## gas-phase dissociative electron attachment e⁻ + SnH2(OMe) → SnH2 + OCH3⁻
B2GP-PLYP-D3(BJ)//ωB97X-D3(BJ) results
remark: not checked against measurements
thermochemical threshold at 0 K: 0.69 eV

## gas-phase dissociative electron attachment e⁻ + ZrMe(OMe) → Zr(OMe)⁻ + CH3
B2GP-PLYP-D3(BJ)//ωB97X-D3(BJ) results
remark: not checked against measurements; a ground state's spin is unsure; spin-contaminated
thermochemical threshold at 0 K: 2.54 eV

## gas-phase ion-pair formation e⁻ + SnCp → Sn⁺ + Cp⁻ + e⁻
PBE0-D3(BJ)//ωB97X-D3(BJ) results
remark: not checked against measurements
thermochemical threshold at 0 K: 7.82 eV

## gas-phase dissociative electron attachment e⁻ + HfCp2Cl → HfCp2 + Cl⁻
ωB97M-V//ωB97X-D3(BJ) results
remark: not checked against measurements; a ground state's spin is unsure
thermochemical threshold at 0 K: 1.93 eV

## gas-phase dissociative electron attachment e⁻ + TiCp2Me2 → TiCpMe2⁻ + Cp
PBE0-D3(BJ)//ωB97X-D3(BJ) results
remark: not checked against measurements
thermochemical threshold at 0 K: 2.49 eV

## gas-phase dissociative ionization e⁻ + Sn(tBu)(NMe2) → Sn(NMe2) + tBu⁺ + 2 e⁻
PBE0-D3(BJ)//ωB97X-D3(BJ) results
remark: not checked against measurements
thermochemical threshold at 0 K: 8.51 eV

## gas-phase dissociative ionization e⁻ + ZnCp → Zn⁺ + Cp + 2 e⁻
r2SCAN-D4//ωB97X-D3(BJ) results
remark: not checked against measurements
thermochemical threshold at 0 K: 10.20 eV

## gas-phase dissociative ionization e⁻ + 1,3-C4F6 → CF2CFCCF2⁺ + F + 2 e⁻, parent molecule: hexafluoro-1,3-butadiene
r2SCAN-D4//ωB97X-D3(BJ) results
thermochemical threshold at 0 K: 12.75 eV

## gas-phase dissociative electron attachment e⁻ + GaHMe → GaMe + H⁻
CCSD(T)//ωB97X-D3(BJ) results
remark: not checked against measurements
thermochemical threshold at 0 K: 0.83 eV

## reaction ZrCl2(g) + e⁻ → ZrCl⁺(g) + Cl⁻(g) + e⁻
CCSD(T)//ωB97X-D3(BJ) results
remark: not checked against measurements
thermochemical threshold at 0 K: 8.40 eV

## gas-phase dissociative ionization e⁻ + Zr(allyl)Cl3 → ZrCl3⁺ + allyl + 2 e⁻
B2GP-PLYP-D3(BJ)//ωB97X-D3(BJ) results
remark: not checked against measurements
thermochemical threshold at 0 K: 10.68 eV

## Cl atom elimination from GeClBr upon gas-phase electron capture to leave the GeBr⁻ anion
CCSD(T)//ωB97X-D3(BJ) results
remark: not checked against measurements
thermochemical threshold at 0 K: 2.57 eV